PBEsol predicts that TlAlSe$_2$ in #140 has a maximum phonon frequency at Γ (simulation cell) of 396.1 cm⁻¹.

PBE gives LuAlO3 in R3c a maximum phonon frequency at Γ (simulation cell) of 716.1 cm⁻¹.

PW91 predicts that YScPt2Bi2 in P-4m2 has a maximum phonon frequency at Γ (simulation cell) of 204.2 cm⁻¹ and a ΔE$_{mix}$ vs. F$\bar{4}$3m YPtBi and F$\bar{4}$3m ScPtBi of 8.691 meV per atom.

PBE predicts that CuAu-ordered Ga$_{0.5}$Al$_{0.5}$As in #115 has a maximum phonon frequency at Γ (simulation cell) of 360.8 cm⁻¹.

SevenNet-l3i5 (machine-learned potential) predicts that Ag$_3$Pb in #225 has a maximum phonon frequency at Γ (simulation cell) of 93.45 cm⁻¹.

PBEsol gives HfSi$_2$N$_4$ in #6 a maximum phonon frequency at Γ (simulation cell) of 1012 cm⁻¹.

PBEsol gives BAlN$_2$ in #31 a maximum phonon frequency at Γ (simulation cell) of 993.3 cm⁻¹.

PBE+D3(BJ) gives WS2 in Cm a maximum phonon frequency at Γ (simulation cell) of 431.3 cm⁻¹.